Formula & Space group & Case & Method & Result \\
\hline
NbCo$_2$Ni & Pmm2 & - & RPBE & DOS near E$_F$ (about ±0.2 eV) 0.880 states/eV per atom; average v$_F$ 2.812 10⁵ m/s; spin polarisation near the Fermi level -37.75 %; maximum local spin moment 1.457 Bohr magnetons \\
MnFe$_2$Co & P2/m & biaxially strained by -2% in the (001) plane & r2SCAN meta-GGA & DOS near E$_F$ (about ±0.2 eV) 0.648 states/eV per atom; average v$_F$ 3.237 10⁵ m/s; spin polarisation near the Fermi level -33.98 %; maximum local spin moment 3.120 Bohr magnetons \\
CeZr & R-3m & - & GGA-PBEsol & DOS near E$_F$ (about ±0.2 eV) 2.332 states/eV per atom; average v$_F$ 2.745 10⁵ m/s \\
Pb$_3$Ge$_2$Sn & P3m1 & - & GGA-PBE & DOS near E$_F$ (about ±0.2 eV) 0.209 states/eV per atom \\
ordered Ge$_{0.5}$Sn$_{0.5}$PbC & P3m1 & - & DFT-LDA & DOS near E$_F$ (about ±0.2 eV) 0.409 states/eV per atom \\
ordered Si$_{0.5}$Ge$_{0.25}$Sn$_{0.25}$ & R3m & +1% [0001] uniaxial strain, lateral dimensions fixed & GGA-PBEsol & DOS near E$_F$ (about ±0.2 eV) 0.064 states/eV per atom \\
HfVN2 & P-6m2 & - & DFT-LDA & DOS near E$_F$ (about ±0.2 eV) 0.403 states/eV per atom \\
Ni$_2$InSb & Fm-3m & pressurized to 4 GPa & GGA-PBEsol & DOS near E$_F$ (about ±0.2 eV) 0.497 states/eV per atom; average v$_F$ 4.728 10⁵ m/s \\